DFT results

crystal, system, method, lowest zone-center optical phonon frequency (negative if imaginary) [cm^-1]
zinc blende indium monophosphide, strained +3.6% in shear between [110] and [001], DFT (PBE), 278.6
nickel ditelluride, 2D sheet, DFT (PBEsol), 106.5